{"formula": "Au1 Cl1 I2 Rb4", "sg": "P2/m", "xc": "GGA-PBEsol", "remark": "doubtful", "electron band mass [mₑ]": 0.74}
{"formula": "O1 Se2 Sr3", "sg": "P-3m1", "xc": "LDA", "average volume per atom [Å³ per atom]": 24.1}